Cu$_2$O(100) with 5.6 bridging OH/nm² (model of native copper oxide), reaction O-H* + MoOF4 → O-MoF4(OH)*, 1.43 nm² surface unit cell by optB88-vdW//r2SCAN+rVV10 (remark: not checked against measurements) -> adsorbed-product state energy with respect to the isolated reactants (with annealing of the surface) -1.31 eV